Calculated properties

Task: estimate the r2SCAN meta-GGA result for AuPd3 (space group Cmmm).
Answer: unit-cell edge length a 5.596 Å, unit cell dimension b 7.960 Å, lattice parameter c 2.796 Å, mass density 13.77 g/cm3, mean nearest-neighbour (NN) spacing 2.796 Å and shortest Au–neighbor distance in the first coordination shell 2.796 Å

Q: What does DFT (PBEsol) give for CdAg$_4$La$_5$ (space group P4/mmm)?
A: The mean atomic volume is 26.9 Å^3/atom.